First-principles data

monoclinic InNbS3 in P2_1/m, no. 11 by r2SCAN+D3(BJ) -> mean distance from the In site to its 2 nearest neighbours 2.976 Å